Compound & Case & Method & Remark & Energy required to break up into separate 3- and 2-atom clusters on the surface [eV] \\
\hline
Ti_5 supported on CH$_3$-passivated Si(111), every top-layer Si atom capped by a single CH$_3$ & lowest form found, unreacted with the surface & rev-vdW-DF2 & the same calculation in r2SCAN+rVV10 missed its lab check; may include a change of the surface itself; includes a change of depth between the clusters; rests on an intact structure that is metastable against reacting with the surface & 3.83 \\